First-principles data

PBEsol+DMFT run on rhombohedral Y₄RuIr₂ [R3̄m, no. 166], (0001) face, 15.5 Å film finished: maximum long-time d-shell magnetic moment in the paramagnetic phase = 0.099 μ_B, maximum equal-time d-shell moment = 1.453 μ_B, quasiparticle mass enhancement factor m*/mb = 1.037
DFT-LDA run on monoclinic Bi₂Ge₂O₇ [C2/m, no. 12], (1 1 0) face, 17.0 Å film finished: computed band gap = 2.21 eV
HSE06 hybrid DFT run on Cd4Se3Te [Pm], P substituting for Se (site 3 of 3), 1 in 12 finished: computed largest energy gap near the Fermi level = 1.164 eV, computed ε(lowest unoccupied) − ε(highest occupied) = 0.000 eV
rev-vdW-DF2 run on monoclinic Ti₃V₂C₅ [C2/m, no. 12], neutral vanadium monovacancy, 30-atom cell, from the pure elements (remark: doubtful: it includes the strain energy of another functional's geometry) finished: E_form = 6.73 eV
MACE-MPA-0+D3(BJ) (machine-learned potential) run on trigonal ZnHg₅Te₆ [P31m, no. 157] finished: Voigt–Reuss–Hill shear modulus = 12.69 GPa, polycrystalline Young's modulus (Hill) = 34.43 GPa, highest phonon frequency at q = 0 for the cell used in the calculation = 163.8 cm⁻¹, E_mix (ref. ZnTe and HgTe, both P63mc) = 1.961 meV atom⁻¹, Poisson's ratio (Voigt–Reuss–Hill average) = 0.357, polycrystalline longitudinal elastic wave velocity vl = 2.764 km/s
DFT (PBEsol) run on tetragonal ordered ScSe₀.₈S₀.₂ [I4/m, no. 87], (1 0 0) face, 8.5 Å film finished: surface energy σ = 0.82 J m-2
SG4 run on tetragonal Rb₂AgBiCl₆ [I4/m, no. 87], (1 0 0) face, 14.6 Å film finished: computed band gap = 2.16 eV
r2SCAN meta-GGA run on Y3Fe2Ge7 [P2/m], neutral Fe vacancy, 24-atom cell finished: near-Fermi-level density of states (DOS, window half-width ≈ 0.4 eV) = 0.544 states/eV per atom
WC run on Ca3Pd9B2Sn [P-3m1], Na substituting for Ca (12-fold site), 1 in 6 (remark: doubtful: it includes the strain energy of another functional's geometry) finished: ΔE_sub = 1.93 eV
vdW-DF2 run on TiCo2P2 [P-3m1], Fe substituting for Co, 8.33% Fe finished: near-Fermi-level density of states (DOS, window half-width ≈ 0.4 eV) = 0.873 states/eV per atom
HSE06 hybrid DFT run on monoclinic In₄GaP₂As₃ [C2, no. 5], (1 0 0) face, 18.7 Å film finished: computed minimum vertical band gap = 1.488 eV
r2SCAN meta-GGA run on MnFe3Ni8 [F222] finished: near-Fermi-level density of states (DOS, window half-width ≈ 0.4 eV) = 0.680 states/eV per atom, DOS spin polarization near EF = -57.33 %, maximum site-projected spin moment = 3.563 μ_B
r2SCAN+D3(BJ) run on tetragonal Cu₈Sn [I4/mmm, no. 139], (1 1 0) face, 11.0 Å film finished: WF = 4.54 eV
r2SCAN meta-GGA run on hexagonal MnAu₃ [P6₃/mmc, no. 194], (0001) face, 9.4 Å film (remark: not the ground state; doubtful) finished: near-Fermi-level density of states (DOS, window half-width ≈ 0.2 eV) = 0.453 states/eV per atom, DOS spin polarization near EF = 11.93 %
HSE06 hybrid DFT run on monoclinic Co₂Ni₃Cu₂ [Cm, no. 8] (remark: doubtful) finished: E_mix (ref. Co₅Cu₂ and Ni₅Cu₂, both C2/m) = 10.25 meV atom⁻¹
DFT-LDA run on Sn3GeS2Se6 [P3m1], neutral Se vacancy (site 6 of 6), 36-atom cell, from the pure elements (remark: doubtful: it includes the strain energy of another functional's geometry) finished: E_form = 0.28 eV
r2SCAN+SOC run on orthorhombic Y₂Se₂Te [Immm, no. 71] finished: enthalpy of formation = -2.03 eV per atom
HSE06 hybrid DFT run on tetragonal Hf₂MnB₂ [P4/mbm, no. 127], (1 0 1) face, 4.4 Å film finished: WF = 3.59 eV
mBEEF run on Ta3GeN [Cmcm], neutral Ta vacancy (17-fold site), 30-atom cell finished: near-Fermi-level density of states (DOS, window half-width ≈ 0.4 eV) = 0.453 states/eV per atom
PET-OMat-S (machine-learned potential) run on hexagonal Sc₂Ni₃Zn [P6₃/mmc, no. 194] finished: bulk modulus = 125 GPa
DFT (PBEsol) run on hexagonal Ta₂N [P3̄1m, no. 162], substitutional O impurity at the N site (site 2 of 2), 16.7% O finished: near-Fermi-level density of states (DOS, window half-width ≈ 0.4 eV) = 0.435 states/eV per atom
r2SCAN+rVV10 run on monoclinic Ti₅Ru₈Al₃ [P2/m, no. 10] finished: near-Fermi-level density of states (DOS, window half-width ≈ 0.4 eV) = 0.411 states/eV per atom
PET-MAD-S 1.6 (machine-learned potential) run on orthorhombic In₃Se₂ [Fdd2, no. 43], (1 0 0) face, 9.1 Å film finished: surface energy σ = 0.19 J m-2
HSE06 hybrid DFT run on orthorhombic TlCdBr₃ [Pnma, no. 62], (0 0 1) face, 15.2 Å film finished: surface energy σ = 0.07 J m-2
r2SCAN meta-GGA run on Zr4CoCu3 [Pmm2] finished: lattice parameter a = 3.276 Å, cell length b = 4.132 Å, cell length c = 10.13 Å
PET-OMat-S (machine-learned potential) run on tetragonal Mn₂FeSi [I4/mmm, no. 139], neutral Mn on the Fe site, 32-atom cell, from the pure elements finished: E_form = -0.02 eV
r2SCAN meta-GGA run on trigonal MgLaCu₂Ga₂ [P3̄m1, no. 164] finished: enthalpy of formation = -0.42 eV per atom
r2SCAN meta-GGA run on tetragonal BaSrLa₂Ti₄O₁₂ [I4/mmm, no. 139] finished: enthalpy of formation = -3.55 eV per atom
HSE06 hybrid DFT run on orthorhombic CdS [Pmmn, no. 59], (0 1 0) face, 6.4 Å film finished: valence band maximum below the vacuum level = 6.50 eV [lab value: CdS (phase not stated): ionisation energy 7.26 eV (photothreshold)]
r2SCAN meta-GGA run on tetragonal ZrGeO₄ [I4₁/amd, no. 141], (1 1 0) face, 4.7 Å film finished: valence band maximum below the vacuum level = 8.04 eV
r2SCAN meta-GGA run on rhombohedral ScZn₂BiO₆ [R3, no. 146], substitutional In impurity at the Zn site (site 2 of 2), 1 in 8 finished: ΔE_sub = -0.12 eV
r2SCAN meta-GGA run on Zn2SeTe [I-42d], (110) surface, 14.5 Å film finished: computed minimum vertical band gap = 2.110 eV [lab value: bulk ZnSe0.5Te0.5 (alloy, F-43m): band gap 2.12 eV]